Al (aluminum) (Fm3̄m, No. 225), Mo_Al-N_i pair, 108-atom host supercell by RPBE on rescaled r²SCAN geometries (remark: not checked against measurements; takes r2SCAN's k-mesh correction, which is too large for this functional; the interaction reaches far, so further shells and periodic images may matter; may not be converged with the k-mesh; only an order of magnitude, with no vibrational entropy) -> equilibrium log₁₀[c_pair/(c1 c2)] in dilute solution at 100 °C (c1 and c2 for unpaired atoms, all concentrations per host atom) 3.1, equilibrium log₁₀[c_pair/(c1 c2)] in dilute solution at 400 °C (c1 and c2 for unpaired atoms, all concentrations per host atom) 2.2
Cu (Fm-3m), Ru-C pair (Ru on Cu's site and interstitial C), 108-site supercell by PBEsol on rescaled r²SCAN geometries (remark: not checked against measurements; only an order of magnitude, with no vibrational entropy) -> equilibrium log₁₀[c_pair/(c1 c2)] in dilute solution at 100 °C (c1 and c2 for unpaired atoms, all concentrations per host atom) 14.4, equilibrium log₁₀[c_pair/(c1 c2)] in dilute solution at 400 °C (c1 and c2 for unpaired atoms, all concentrations per host atom) 8.3